{"compound": "adsorbate-free Rh (111) facet", "system": "surface Rh atom (bonded to 9 Rh, and to O of the adsorbate; 0.1 Å above the adsorbate-free surface's top heavy atom) beside intact adsorbed SiMe3(OMe), adsorption density 1.01 nm⁻²", "method": "RPBE ΔSCF on r²SCAN+rVV10 geometries", "remark": "its lab check passed, but had no case like this", "rhodium 3d5/2 electron binding energy below the Fermi level after calibration against a single experimental peak [eV]": 306.88, "Rh 3d5/2 binding energy shift relative to the substrate peak [eV]": -0.34}